Simulation summary

rutile germanium(IV) oxide, Si–vacancy complex (Si$_{Ge}$–V$_{O}$), +2 charge state, C_2v configuration by DFT-r2SCAN => shortest Si–O bond length at the defect 1.658 Å, net spin magnetic moment 0 μ_B
bare Cu(111), Si atom (bonded to O and 3 C) of intact adsorbed SiMe3(OH), coverage 1.14 per nm² by r2SCAN+rVV10 => Si–O bond length 1.69 Å, minimum bond distance r$_{min}$(Si–C) 1.85 Å, longest Si-C bond distance 1.86 Å, perpendicular height above the outermost heavy atom of the adsorbate-free substrate 3.6 Å